Computed values

a-In–Ga–Zn–O with cation ratio In:Ga:Zn = 2:3:1, O atom (neighbours Ga at 1.86 Å (which has 4 O), In at 2.13 Å (5 O), In at 2.14 Å (6 O); 3.25 Å from the defect) at an O vacancy (charge +2; the missing O was bonded to 2 In and 1 Ga; nearest metals In at 2.1 Å, In at 2.4 Å, Ga at 2.8 Å, Ga at 3.1 Å and Zn at 3.3 Å), broadening = 1 eV, energy calibrated to expt. ZnO peak by r²SCAN with a full core hole (remark: such values missed their lab check; a learned potential made the glass; includes a lasting rearrangement of the glass) → onset of the O K-edge absorption (where the cross-section reaches 0.25 Mb) 531.70 eV, centroid of the O K-edge absorption (over 528 to 548 eV) 538.55 eV, peak energy of the O K-edge absorption (1st of 3 peaks) 533.2 eV, peak energy of the O K-edge absorption (2nd of 3 peaks) 537.2 eV, peak energy of the O K-edge absorption (3rd of 3 peaks) 544.3 eV
amorphous In-Zn oxide (In:Zn = 1:2), O atom (of a hydroxyl; neighbours Zn at 2.07 Å (which has 4 O), In at 2.16 Å (5 O), In at 2.20 Å (6 O); H at 0.966 Å; 0.97 Å from the defect) at interstitial H (charge +1; as a hydroxyl; nearest metals Zn at 2.5 Å, Zn at 2.6 Å, In at 2.6 Å, In at 2.6 Å and Zn at 2.8 Å), 1 eV broadening, energy scale calibrated to ZnO's measured peak by LAK with a full core hole on r²SCAN geometries (remark: such values missed their lab check; a learned potential made the glass) → onset of the O K-edge absorption (where the cross-section reaches 0.25 Mb) 533.11 eV, centroid of the O K-edge absorption (over 528 to 548 eV) 539.36 eV, peak energy of the O K-edge absorption (1st of 2 peaks) 535.9 eV, peak energy of the O K-edge absorption (2nd of 2 peaks) 538.9 eV
non-crystalline Ga-Zn oxide of metal composition Ga:Zn = 5:1, O atom (neighbours Ga at 1.88 Å (which has 5 O), Ga at 1.88 Å (4 O), Ga at 1.97 Å (5 O)), quenched, defect-free, sample ID 1, 1 eV broadening applied, energy calibrant: measured ZnO peak by r²SCAN with half a core hole (remark: such values missed their lab check; a learned potential made the glass) → onset of the O K-edge absorption (where the cross-section reaches 0.25 Mb) 533.04 eV, centroid of the O K-edge absorption (over 528 to 548 eV) 539.15 eV, peak energy of the O K-edge absorption (1st of 3 peaks) 535.1 eV, peak energy of the O K-edge absorption (2nd of 3 peaks) 536.7 eV, peak energy of the O K-edge absorption (3rd of 3 peaks) 542.1 eV
InGaZnO4 (amorphous, low density, 4.75 g/cm³), O atom (neighbours In at 2.08 Å (which has 5 O), In at 2.08 Å (5 O), In at 2.12 Å (5 O)), quenched, defect-free, sample ID 7, 1 eV broadening applied, energy calibrant: measured ZnO peak by r²SCAN with half a core hole (remark: such values missed their lab check; a learned potential made the glass) → onset of the O K-edge absorption (where the cross-section reaches 0.25 Mb) 531.50 eV, centroid of the O K-edge absorption (over 528 to 548 eV) 538.53 eV, peak energy of the O K-edge absorption (1st of 3 peaks) 533.3 eV, peak energy of the O K-edge absorption (2nd of 3 peaks) 539.8 eV, peak energy of the O K-edge absorption (3rd of 3 peaks) 544.2 eV